Simulation summary

theta-CuGa2 [P4/mmm], Fe substituting for Cu, 1 in 8 | vdW-DF-C09 (remark: doubtful: it includes the strain energy of another functional's geometry) | substitution energy -0.11 eV
CrFeB4 [P-6m2], Co_Fe defect, sublattice concentration 1/4 | RPBE (remark: doubtful: it includes the strain energy of another functional's geometry) | substitution energy 0.21 eV